formula, space group, case, functional, remark, result
BeAl2SnAs4, I-42m, interstitial H, r2SCAN+rVV10, may include the filling of a band, binding energy of one added H atom -1.62 eV
Ni₃Rh₂, "Immm, #71", hydrogen interstitial defect, r²SCAN, in a cell of 20 atoms, binding energy of one added H atom -0.18 eV; volume that one added H atom takes up 2.0 Å³